## Ba2Ag2Cu2SeS3 (Cm)
DFT-LDA results
remark: doubtful: the cell and its end members may not have kept one structure
E_mix (ref. BaAgCuSe₂ and BaAgCuS₂, both Cmme): 0.535 meV per atom

## orthorhombic tantalum gallium silicide (Ta₅Ga₂Si) (Fmmm), neutral antisite gallium on the silicon sublattice, calculated in a cell of 32 atoms
BEEF-vdW results
density of states within about 0.4 eV of the Fermi energy: 0.450 states/eV per atom

## Mg₂Al₂S₂Se₃, neutral antisite aluminum on the magnesium sublattice in a sheet, calculated in a cell of 36 atoms
r2SCAN meta-GGA results
out-of-plane distance between the outermost atoms: 12.29 Å
average outward displacement of the defect's nearest neighbors: -0.101 Å
maximum host-atom displacement Δr_max: 0.106 Å

## orthorhombic calcium iridium boride (Ca₂Ir₅B₄) (Fmmm), neutral iridium-site vacancy (site 1 of 3), calculated in a cell of 44 atoms
r2SCAN meta-GGA results
average outward displacement of the defect's nearest neighbors: 0.140 Å
maximum host-atom displacement Δr_max: 0.264 Å

## MoSeTe, phosphorus at the tellurium position in a sheet, substitution level 1/12
DFT (PBEsol) results
remark: doubtful
ionisation energy: 5.0 eV

## orthorhombic zirconium copper silicide (Zr₂CuSi₄) (Cmcm), (001) face, 9.2 Å thick layer
r2SCAN+D3(BJ)-ATM results
surface energy per unit area: 2.1 J m⁻²

## indium selenide (In₃Se₄), neutral selenium-site vacancy (6-fold site) in a sheet, calculated in a cell of 28 atoms
r2SCAN meta-GGA results
remark: doubtful
E_vac − EF: 5.1 eV

## tetragonal ThP₂S₆ (P4₂/m)
DFT (PBEsol) results
theoretical width of the largest electronic gap close to EF: 2.441 eV
theoretical HOMO-LUMO gap: 2.441 eV